First-principles data

Crystal	Space group	Functional	net spin moment [μ_B/atom]
AlFe2Sc3O9	No. 65	PBEsol	0.16
G-phase Ni16Mg6Ge7	-	PBE	0.00